Relaxed structures from a DFT study of Sb at the Σ5 (001) twist grain boundary in fcc Cu

They can include metastable forms and reference structures, such as a clean host or a free molecule. Learned potentials proposed many of the starting structures, and made any amorphous part.

A periodic cell (Cu149Sb), relaxed in r2SCAN with the first 20 atoms held:
150
Lattice="5.6536 5.6536 0 -5.6536 5.6536 0 -2.8221 -0.5261 27.4167" pbc="T T T"
Cu 0.778 2.521 0.184
Cu -0.217 4.824 0.183
Cu -3.695 6.005 0.18
Cu 1.959 6.004 0.18
Cu -1.391 6.999 0.187
Cu 4.263 6.999 0.187
Cu 0.778 8.175 0.184
Cu -0.217 10.479 0.183
Cu -1.39 2.632 25.441
Cu -3.695 3.625 25.447
Cu -5.87 4.803 25.442
Cu -0.216 4.804 25.442
Cu -4.876 7.107 25.445
Cu 0.778 7.106 25.445
Cu -1.39 8.286 25.441
Cu -3.695 9.279 25.447
Cu -2.543 0.307 25.665
Cu -2.543 5.96 25.665
Cu -5.37 3.142 27.379
Cu 0.284 3.142 27.379
Cu -0.882 3.108 1.912
Cu -4.222 4.219 1.911
Cu 1.432 4.22 1.91
Cu -1.996 5.334 1.91
Cu 3.658 5.334 1.91
Cu -3.108 7.645 1.913
Cu 2.546 7.645 1.914
Cu -0.881 8.762 1.912
Cu 0.278 0.836 1.975
Cu 0.277 6.49 1.975
Cu -1.434 1.392 3.706
Cu 0.835 2.532 3.705
Cu -2.557 3.655 3.717
Cu 3.096 3.654 3.716
Cu -0.297 4.776 3.705
Cu -3.679 5.914 3.707
Cu 1.974 5.915 3.708
Cu -1.435 7.046 3.706
Cu 0.835 8.186 3.707
Cu -0.296 10.431 3.705
Cu 0.262 0.818 5.482
Cu -0.866 3.077 5.491
Cu -4.261 4.215 5.492
Cu 1.393 4.211 5.491
Cu -1.996 5.34 5.492
Cu 3.658 5.34 5.492
Cu 0.262 6.471 5.478
Cu -3.132 7.603 5.491
Cu 2.525 7.604 5.489
Cu -0.867 8.735 5.49
Cu -1.438 1.371 7.271
Cu 0.82 2.504 7.275
Cu -2.566 3.638 7.269
Cu -0.305 4.765 7.275
Cu -3.703 5.9 7.27
Cu 1.948 5.9 7.261
Cu -1.436 7.027 7.264
Cu 0.822 8.161 7.263
Cu -2.57 9.289 7.269
Cu -0.308 10.423 7.281
Cu -2.007 5.33 9.047
Cu 3.621 5.324 9.049
Cu -3.136 7.584 9.045
Cu 2.506 7.585 9.036
Cu -0.879 8.706 9.046
Cu -0.884 3.053 9.055
Cu -4.258 4.192 9.051
Cu 1.385 4.196 9.053
Cu -5.402 6.457 9.063
Cu 0.254 6.462 9.051
Cu -1.512 1.354 10.841
Cu 0.832 2.475 10.832
Cu -2.583 3.6 10.842
Cu -5.99 4.731 10.771
Cu -0.326 4.759 10.795
Cu -3.67 5.896 10.845
Cu 0.843 8.131 10.846
Cu -2.596 9.259 10.842
Cu 1.933 5.91 10.865
Cu -1.447 7.027 10.855
Cu -5.51 6.351 12.477
Cu -0.845 3.047 12.57
Cu -4.284 4.221 12.57
Cu 1.306 4.237 12.567
Cu -1.977 5.22 12.628
Cu 3.583 5.218 12.643
Cu 0.18 6.453 12.631
Cu -0.798 8.761 12.593
Cu -3.022 7.603 12.742
Cu -3.143 1.954 12.825
Cu -6.007 4.738 14.548
Cu -0.218 4.867 14.574
Cu 2.249 3.843 14.709
Sb -4.796 7.248 14.663
Cu -1.529 2.682 14.822
Cu -3.669 3.722 14.799
Cu -2.483 5.94 14.831
Cu 3.117 6.101 14.808
Cu 0.91 7.164 14.786
Cu -1.363 8.118 14.791
Cu 1.459 5.428 16.544
Cu -0.858 0.916 16.601
Cu -3.116 2.056 16.633
Cu 0.299 3.257 16.574
Cu -1.963 4.315 16.604
Cu -4.258 5.398 16.573
Cu -0.778 6.51 16.573
Cu -3.039 7.705 16.619
Cu 0.28 8.819 16.562
Cu -1.906 9.972 16.569
Cu -2.524 0.336 18.373
Cu -1.392 2.614 18.374
Cu -3.679 3.734 18.379
Cu 2.01 3.739 18.361
Cu -5.92 4.863 18.379
Cu -0.249 4.861 18.383
Cu -2.526 5.988 18.366
Cu -4.791 7.131 18.367
Cu 0.863 7.112 18.376
Cu -1.379 8.246 18.368
Cu -0.835 0.902 20.149
Cu -3.097 2.028 20.146
Cu -1.966 4.289 20.149
Cu -4.227 5.421 20.15
Cu -3.094 7.681 20.141
Cu -5.361 3.153 20.164
Cu 0.303 3.159 20.159
Cu 1.436 5.416 20.155
Cu -0.834 6.545 20.153
Cu -1.961 9.938 20.15
Cu -2.533 0.323 21.92
Cu -1.411 2.584 21.928
Cu -3.657 3.714 21.929
Cu -5.926 4.853 21.929
Cu -0.272 4.85 21.93
Cu -2.536 5.976 21.919
Cu -4.794 7.099 21.928
Cu 0.86 7.097 21.932
Cu -1.413 8.233 21.932
Cu -3.654 9.366 21.931
Cu -3.095 1.984 23.718
Cu -5.364 3.14 23.656
Cu 0.289 3.139 23.657
Cu -1.985 4.295 23.718
Cu -4.209 5.41 23.721
Cu 1.445 5.409 23.721
Cu -6.52 6.522 23.717
Cu -0.868 6.52 23.718
Cu -3.096 7.636 23.721
Cu -1.983 9.949 23.719

A slab (Cu149Sb), relaxed in r2SCAN with the first 20 atoms held:
150
Lattice="5.6536 5.6536 0 -5.6536 5.6536 0 0 0 38.16" pbc="T T F"
Cu 0.785 1.468 17.111
Cu -1.386 2.646 17.111
Cu 1.963 3.638 17.111
Cu -0.207 4.817 17.111
Cu 0.785 7.121 17.111
Cu -1.386 8.3 17.111
Cu 1.963 9.292 17.111
Cu -0.207 10.47 17.111
Cu -2.538 5.969 17.332
Cu 3.116 5.969 17.332
Cu 0.289 3.142 19.046
Cu 0.289 8.796 19.046
Cu -3.035 4.294 19.266
Cu 2.619 4.294 19.266
Cu -0.863 5.473 19.266
Cu 4.791 5.473 19.266
Cu -4.213 6.466 19.266
Cu 1.441 6.465 19.266
Cu -2.042 7.644 19.266
Cu 3.612 7.644 19.266
Sb -0.275 4.838 5.953
Cu 0.836 1.428 6.498
Cu -1.452 2.525 6.467
Cu -3.684 3.725 6.499
Cu 2.039 3.662 6.465
Cu 3.134 5.949 6.499
Cu -2.589 6.012 6.465
Cu 0.903 7.149 6.467
Cu -1.386 8.245 6.498
Cu -0.275 10.491 6.501
Cu -0.853 0.878 8.235
Cu 0.275 3.152 8.212
Cu -1.959 4.288 8.213
Cu 3.686 4.259 8.235
Cu -4.236 5.414 8.235
Cu 1.409 5.385 8.213
Cu -0.825 6.522 8.213
Cu -3.102 7.664 8.23
Cu 2.551 7.664 8.232
Cu 0.302 8.796 8.235
Cu 0.845 1.456 10.014
Cu -1.41 2.579 10.016
Cu -3.658 3.714 10.013
Cu 1.983 3.701 10.017
Cu -0.274 4.836 10.02
Cu -2.535 5.972 10.015
Cu 3.106 5.959 10.012
Cu 0.859 7.098 10.016
Cu -1.396 8.22 10.014
Cu -0.274 10.49 10.022
Cu -0.848 0.879 11.798
Cu 0.288 3.141 11.81
Cu -1.97 4.274 11.8
Cu 3.685 4.266 11.799
Cu -4.235 5.408 11.799
Cu 1.419 5.399 11.8
Cu -0.84 6.535 11.8
Cu -3.104 7.664 11.801
Cu 2.55 7.664 11.8
Cu 0.297 8.797 11.809
Cu 0.852 1.438 13.582
Cu -1.414 2.578 13.584
Cu -3.658 3.71 13.582
Cu 1.992 3.707 13.584
Cu -0.277 4.846 13.591
Cu -2.536 5.969 13.574
Cu 3.114 5.966 13.572
Cu 0.854 7.089 13.584
Cu -1.412 8.229 13.582
Cu -0.276 10.499 13.587
Cu 0.29 3.142 15.321
Cu 0.29 8.794 15.316
Cu -0.868 0.872 15.379
Cu -1.983 4.298 15.385
Cu 3.671 4.298 15.379
Cu -4.208 5.413 15.379
Cu 1.446 5.413 15.385
Cu -0.868 6.525 15.384
Cu -3.094 7.64 15.378
Cu 2.56 7.64 15.377
Cu -0.269 1.471 21.002
Cu 1.959 2.587 21.001
Cu -1.383 3.698 21.001
Cu -4.81 4.814 21.001
Cu 0.843 4.814 21.001
Cu -0.267 7.124 21.002
Cu 1.959 8.24 21
Cu -1.385 9.351 21.002
Cu -2.538 5.97 21.064
Cu 3.114 5.97 21.065
Cu -1.974 2.02 22.804
Cu 0.287 3.142 22.812
Cu -3.106 4.265 22.802
Cu 2.547 4.266 22.802
Cu -0.835 5.403 22.803
Cu 4.818 5.404 22.802
Cu -4.244 6.535 22.802
Cu 1.41 6.536 22.803
Cu -1.974 7.673 22.803
Cu 0.287 8.796 22.812
Cu -0.28 1.446 24.593
Cu 1.982 2.576 24.593
Cu -1.409 3.709 24.593
Cu -4.801 4.839 24.592
Cu 0.853 4.839 24.594
Cu -2.541 5.969 24.583
Cu 3.113 5.969 24.583
Cu -0.281 7.101 24.594
Cu 1.982 8.23 24.593
Cu -1.41 9.364 24.592
Cu -1.978 2.011 26.378
Cu 0.286 3.143 26.38
Cu -3.105 4.274 26.378
Cu 2.549 4.275 26.378
Cu -0.846 5.406 26.378
Cu 4.808 5.405 26.379
Cu -4.236 6.534 26.378
Cu 1.417 6.534 26.378
Cu -1.978 7.665 26.378
Cu 0.285 8.797 26.381
Cu -0.281 1.447 28.169
Cu 1.981 2.577 28.17
Cu -1.411 3.708 28.169
Cu -4.803 4.839 28.17
Cu 0.851 4.84 28.169
Cu -2.542 5.97 28.171
Cu 3.112 5.97 28.171
Cu -0.281 7.1 28.169
Cu 1.981 8.231 28.17
Cu -1.412 9.362 28.17
Cu -1.976 2.012 29.968
Cu 0.284 3.143 29.967
Cu -3.108 4.274 29.968
Cu 2.546 4.274 29.968
Cu -0.846 5.404 29.968
Cu 4.808 5.404 29.968
Cu -4.238 6.536 29.968
Cu 1.415 6.536 29.968
Cu -1.976 7.666 29.968
Cu 0.285 8.796 29.967
Cu -0.28 1.447 31.702
Cu 1.981 2.578 31.702
Cu -1.412 3.708 31.702
Cu -4.804 4.839 31.702
Cu 0.85 4.839 31.702
Cu -2.543 5.97 31.702
Cu 3.112 5.97 31.703
Cu -0.28 7.101 31.702
Cu 1.981 8.232 31.703
Cu -1.411 9.362 31.702

A slab (Cu150Sb), relaxed in r2SCAN with the first 20 atoms held:
151
Lattice="5.6536 5.6536 0 -5.6536 5.6536 0 0 0 38.16" pbc="T T F"
Cu 0.785 1.468 17.111
Cu -1.386 2.646 17.111
Cu 1.963 3.638 17.111
Cu -0.207 4.817 17.111
Cu 0.785 7.121 17.111
Cu -1.386 8.3 17.111
Cu 1.963 9.292 17.111
Cu -0.207 10.47 17.111
Cu -2.538 5.969 17.332
Cu 3.116 5.969 17.332
Cu 0.289 3.142 19.046
Cu 0.289 8.796 19.046
Cu -3.035 4.294 19.266
Cu 2.619 4.294 19.266
Cu -0.863 5.473 19.266
Cu 4.791 5.473 19.266
Cu -4.213 6.466 19.266
Cu 1.441 6.465 19.266
Cu -2.042 7.644 19.266
Cu 3.612 7.644 19.266
Cu 0.854 1.446 6.491
Cu -1.408 2.577 6.491
Cu -3.669 3.708 6.492
Cu 1.985 3.708 6.491
Cu -0.277 4.839 6.491
Cu -2.538 5.969 6.491
Cu 3.116 5.969 6.491
Cu 0.854 7.1 6.491
Cu -1.408 8.23 6.491
Cu -0.277 10.492 6.491
Cu -0.842 0.881 8.222
Cu 0.289 3.143 8.221
Cu -1.973 4.273 8.222
Cu 3.681 4.272 8.222
Cu -4.235 5.404 8.222
Cu 1.419 5.404 8.222
Cu -0.842 6.535 8.222
Cu -3.104 7.666 8.222
Cu 2.55 7.666 8.222
Cu 0.288 8.796 8.222
Cu 0.853 1.447 10.015
Cu -1.406 2.578 10.015
Cu -3.67 3.707 10.015
Cu 1.984 3.707 10.015
Cu -0.276 4.838 10.015
Cu -2.538 5.969 10.013
Cu 3.116 5.969 10.013
Cu 0.853 7.101 10.015
Cu -1.407 8.231 10.015
Cu -0.276 10.492 10.015
Cu -0.842 0.882 11.798
Cu 0.289 3.142 11.808
Cu -1.971 4.273 11.798
Cu 3.683 4.273 11.798
Cu -4.234 5.403 11.798
Cu 1.42 5.402 11.797
Cu -0.842 6.536 11.798
Cu -3.105 7.665 11.798
Cu 2.549 7.665 11.798
Cu 0.289 8.796 11.808
Cu 0.854 1.439 13.584
Cu -1.416 2.576 13.584
Cu -3.661 3.708 13.583
Cu 1.993 3.707 13.583
Cu -0.277 4.846 13.583
Cu -2.538 5.969 13.573
Cu 3.115 5.969 13.573
Cu 0.855 7.092 13.583
Cu -1.416 8.23 13.583
Cu -0.277 10.5 13.583
Cu 0.289 3.142 15.318
Cu 0.289 8.796 15.317
Cu -0.867 0.871 15.381
Cu -1.982 4.298 15.38
Cu 3.672 4.298 15.381
Cu -4.209 5.413 15.381
Cu 1.445 5.413 15.38
Cu -0.867 6.525 15.38
Cu -3.094 7.64 15.382
Cu 2.56 7.64 15.382
Cu -0.266 1.471 21
Cu 1.961 2.586 21.006
Cu -1.383 3.698 21
Cu -4.809 4.813 21
Cu 0.845 4.813 21
Cu -0.266 7.125 21
Cu 1.961 8.24 21.005
Cu -1.383 9.352 21.001
Cu -2.538 5.969 21.064
Cu 3.116 5.97 21.064
Cu -1.971 2.019 22.803
Cu 0.287 3.144 22.814
Cu -3.103 4.267 22.805
Cu 2.55 4.266 22.802
Cu -0.834 5.403 22.802
Cu 4.82 5.403 22.803
Cu -4.243 6.534 22.802
Cu 1.41 6.533 22.804
Cu -1.97 7.671 22.805
Cu 0.288 8.796 22.813
Cu -0.278 1.445 24.594
Cu 1.984 2.575 24.59
Cu -1.409 3.708 24.596
Cu -4.799 4.838 24.594
Cu 0.856 4.837 24.597
Cu -2.539 5.97 24.587
Cu 3.116 5.969 24.584
Cu -0.277 7.101 24.596
Cu 1.984 8.229 24.591
Cu -1.408 9.364 24.594
Cu -1.974 2.009 26.381
Cu 0.29 3.139 26.383
Cu -3.106 4.272 26.381
Cu 2.553 4.274 26.381
Cu -0.843 5.405 26.376
Cu 4.81 5.405 26.383
Cu -4.236 6.533 26.381
Cu 1.424 6.535 26.381
Cu -1.977 7.668 26.381
Cu 0.287 8.798 26.382
Cu -0.282 1.444 28.181
Cu 1.984 2.577 28.169
Cu -1.409 3.708 28.165
Cu -4.803 4.842 28.181
Cu 0.854 4.838 28.165
Cu -2.539 5.969 28.167
Cu 3.118 5.966 28.182
Cu -0.276 7.099 28.164
Cu 1.984 8.23 28.169
Cu -1.404 9.363 28.181
Cu -1.975 2.006 29.97
Cu 0.278 3.135 29.963
Cu -3.112 4.283 29.963
Cu 2.555 4.27 29.971
Cu -0.843 5.403 29.952
Cu 4.811 5.403 29.987
Cu -4.242 6.537 29.971
Cu 1.426 6.525 29.962
Cu -1.964 7.672 29.963
Cu 0.29 8.802 29.97
Cu 1.984 2.577 31.697
Cu -1.436 3.734 31.695
Cu 0.826 4.81 31.695
Cu -2.512 5.996 31.695
Cu -0.249 7.073 31.695
Cu 1.984 8.231 31.696
Cu -0.273 1.518 31.766
Cu -4.73 4.833 31.766
Cu 3.041 5.975 31.766
Cu -1.414 9.289 31.765
Sb 4.808 5.403 33.517
